Simulation summary

Formula	Space group	Theory	Result
hexagonal Zn3Pd2Sr	P6/mmm	r2SCAN	electronic DOS at the Fermi energy 0.42 per eV per atom
orthorhombic AlZnON	Pca21	r²SCAN shifted to the HSE06 gap	static index of refraction (electronic only) 1.99; optical permittivity ε_opt 3.96; refractive index n (λ = 589 nm) 2.07; long-wavelength birefringence 0.110; Δn(589 nm) 0.152; threshold energy for direct absorption of 1 per micrometer 2.76 eV
hexagonal In5AgY3	P-62m	r2SCAN	second-order elastic constant C11 97.5 GPa; second-order elastic constant C12 58.9 GPa; second-order elastic constant C13 47.4 GPa; second-order elastic constant C33 113 GPa; second-order elastic constant C44 51.2 GPa
orthorhombic FeGeOSe	Pca21	r²SCAN+rVV10	average iron spin moment with its induced spin polarisation included 4 μB
hexagonal Bi3In3Y10	P-62m	r2SCAN	absolute value of eQV_zz/h at the bismuth nucleus 226 MHz; highest-frequency Bi NQR line 37.4 MHz
triclinic MgMn6P6O24	P1	HSE06	magnitude of the largest Mn magnetic moment within atomic spheres 4.12 μB
Sr3AlP3	Pnma	r²SCAN+rVV10	energy offset between the first and second valence bands 0.00 eV
SrCrRuP2	I-4m2	r2SCAN	EFG tensor eigenvalue Vzz for P -2.20 ×10²¹ V/m²; ηQ(P) 0.11